Computed values

compound  symmetry  theory  lowest optical phonon at the zone centre (negative if imaginary) [cm⁻¹]
Ti₂Pd₂GaBi  I4̄2d, #122  PET-OMat-S (machine-learned potential)  76.92